Simulation summary

- Pd9NiSn2 (space group No. 123), cadmium substitutional on palladium (CdPd) (site 2 of 4), with 2.78% cadmium: r²SCAN density of states within about 0.4 eV of the Fermi level 0.649 states/eV per atom, spin polarisation near the Fermi level -22.50 %, largest spin moment on one atom 1.286 μB